* monoclinic HfO₂ (space group P2₁/c, #14), complex formed by a Si atom occupying a Hf lattice site and a Nb atom occupying a Hf lattice site, M_tot = 1 μ_B at q = -2, M_tot = 2 μ_B at q = -3: HISS (remark: may be a broken-symmetry spin state; the pair isn't bound at some charges) generalized coordinate change ΔQ, charge states -2/-3 1.84 amu^½ Å, maximum atomic displacement between charge states -2 and -3 0.13 Å
* rutile GeO2 (space group P42/mnm), As on Ge's site, charge 0, spin 1/2, about D2h symmetry, nucleus: Ge with 6 O at 1.87 to 1.92 Å, 2.9 Å from the atom with the most spin, mean of 2 alike: DFT-HSE06 (remark: this charge is never the stable one) atomic spin population (Voronoi partitioning) 0.006 electrons, site-projected net spin of s character (PAW sphere) 0.005 electrons, PAW-sphere p spin population of the atom -0.002 electrons, integrated d spin density inside the atomic PAW sphere 0.002 electrons